Simulation summary

Ag2Cu2InSn [I4mm], on the lattice of Pd2Cu2InSn by GGA-PBEsol => density of states within about 0.2 eV of the Fermi level 0.286 states/eV per atom